orthorhombic AuIr3Y2Si4 (C222), neutral silicon vacancy (V_Si) (site 2 of 3), relative to the pure elements, supercell of 40 atoms by DFT-r2SCAN => E_f 2.23 eV